rhombohedral LAO, manganese atom occupying an aluminum lattice site (Mn_Al) / HSE (remark: this charge state isn't settled) / nearest-neighbour Mn–O distance, charge state -1: 2.05 Å / Δr(Mn) from the lattice site, q = -1: 0.00 Å
In-Zn-O in the amorphous phase (In:Zn at. ratio 1:5), hydroxyl's H at interstitial H (charge -1; with two electrons trapped on metals) / r²SCAN (remark: such values missed their lab check, which had only other elements; a learned potential made the glass; most sites may ionize in a larger cell; some sites include a lasting rearrangement of the glass; most sites are probably less stable than at charge +1) / site-averaged ²H NMR quadrupolar coupling magnitude C_Q (24 sites): 0.220 MHz / ²H nuclear quadrupole coupling constant C_Q (absolute value, minimum over 24 sites): 0.145 MHz / unsigned quadrupolar coupling C_Q of the ²H nucleus, greatest value among 24 sites: 0.300 MHz / 1σ width of the distribution of ²H quadrupolar coupling (C_Q) magnitudes over 24 sites: 0.046 MHz / mean magnitude of the ²H quadrupolar coupling constant C_Q over the 8 sites whose O is bonded to 1 In and 2 Zn: 0.210 MHz / size of the quadrupole coupling C_Q of ²H, mean over the 3 sites where its O is bonded to 2 Zn: 0.217 MHz
single Rh adatom at a close-packed step on vicinal Nb(110) / transition-state theory on r2SCAN+rVV10 with PBEsol's prefactor (remark: this method missed its lab check on barriers; the program warned about an electronic state; the slab's magnetism may be an artefact) / hop frequency per pathway on the terrace at 25 °C: 20000 s⁻¹ / hop frequency per pathway on the terrace at 100 °C: 780000 s⁻¹ / hop frequency per pathway on the terrace at 250 °C: 5e+07 s⁻¹ / hop frequency per pathway on the terrace at 400 °C: 5e+08 s⁻¹
α-cristobalite SiO2(101) with 4.9 NH2 per nm², etch step (*O)3SiF + H2O(g) → (*O)2SiF(OH) + *OH (H2O breaking the Si-O back bond), 1.63 nm² cell / r2SCAN+rVV10 (remark: not checked against measurements; the surface is metastable, as it has a lower form) / initial-state adsorption energy Ead (negative for binding): -0.52 eV / E_rxn (product minus isolated reactants): -0.25 eV